Simulation summary

formula  symmetry  method  remark  energy above the convex hull [meV/atom]  density ρ [g/cm^3]  formation enthalpy with spin-orbit coupling [eV atom⁻¹]
ScDy₃Tl₄S₈  R3̄m  r2SCAN+rVV10  4f levels left out  9  6.68  -1.663